DFT results

## SrAg₂SeS (space group I4cm)
r²SCAN+rVV10 results
electron DOS mass mde: 0.24 m₀
conduction-band effective DOS at 300 K: 2.9e+18 cm⁻³
gap to the next-higher conduction band: 0.79 eV
hole effective mass mh*: 0.89 m₀
hole DOS effective mass: 5.3 m₀
effective density of states in the valence band at 300 K: 3.1e+20 cm⁻³

## Rb₄KCu₃F₁₂ (space group I4/mmm)
r2SCAN results
electron DOS mass mde: 2.5 m₀
conduction-band effective DOS at 300 K: 9.8e+19 cm⁻³
energy distance to the next-lowest conduction band with the same spin orientation: 0.62 eV
hole effective mass mh*: 1.2 m₀
hole DOS effective mass: 4.7 m₀
effective density of states in the valence band at 300 K: 2.5e+20 cm⁻³